{"compound": "Na₂RuF₆", "space_group": "P3̄1m, #162", "system": "Cd atom occupying a Na lattice site (CdNa), 1 in 6", "method": "DFT-PBEsol", "electronic density of states near the Fermi level (within about 0.4 eV) [states/eV per atom]": 0.447, "spin polarization ratio near the Fermi energy [%]": -96.32, "M_tot per cell [μB]": 5, "maximum local spin moment [μB]": 1.066}
{"compound": "Ti₃Si", "space_group": "Pm3̄n, #223", "system": "neutral Ti vacancy (VTi), 32-atom cell", "method": "DFT (r2SCAN)", "electronic density of states near the Fermi level (within about 0.4 eV) [states/eV per atom]": 1.265}